First-principles data

| formula | space group | system | method | remark | result |
|---|---|---|---|---|---|
| Ca12Sn2SiGeO4 | Pmm2 | - | HSE06 | - | calculated energy gap 0.46 eV |
| BaPbVO4 | Cmcm | - | PBEsol | doubtful: the cell and its end members may not have kept one structure | E_mix (ref. Ba2VO4 and Pb2VO4, both I4/mmm) -1.837 meV/atom |
| Ni2Cu2Al3 | R3m | - | PBEsol | - | average DOS within approximately ±0.4 eV of the Fermi level 0.561 states/eV per atom |
| Y2Pt(001) surface | Pnma | film thickness 17.4 Å | v2-sregTM | - | average DOS within approximately ±0.4 eV of the Fermi level 0.962 states/eV per atom |
| MgY4In3(100) surface | I4/mmm | film thickness 5.2 Å | N12 | - | average DOS within approximately ±0.2 eV of the Fermi level 1.462 states/eV per atom |
| hexagonal LaBr3 | - | substitutional I on the Br site, 1 of 18 replaced | r²SCAN | - | substitution energy E_sub 0.76 eV |
| MgPb3S3Se | R3m | neutral vacant Se site, pure-element reservoirs, 32-atom supercell | r²SCAN | - | ΔE_f 2.33 eV |
| Lu2Te3 | R-3 | substitutional Sc on the Lu site (site 2 of 3), 1 of 12 replaced | HSE06 | - | calculated widest gap in the density of states around E_F 1.568 eV; calculated gap between the highest occupied and lowest unoccupied levels 1.568 eV |
| Ca4Co3NiO4 | Fmmm | - | PBEsol+DMFT | - | long-time d-shell moment in the paramagnet (maximum over sites) 1.148 μ_B; largest instantaneous d-shell magnetic moment 1.469 μ_B |
| V5GaB2 | I4/mcm | - | r2SCAN+SOC | - | average DOS within approximately ±0.4 eV of the Fermi level 0.571 states/eV per atom |
| Mg2LaZn2 | I4/mmm | - | HSE06 | - | average DOS within approximately ±0.2 eV of the Fermi level 0.657 states/eV per atom |
| Tm2Au2In | P4/mbm | - | PBEsol | - | length of lattice vector a 7.759 Å; c-axis lattice parameter 3.780 Å; volumetric mass density 12.36 g/cm^3; avg. NN distance r_NN 2.892 Å; shortest interatomic contact 2.815 Å |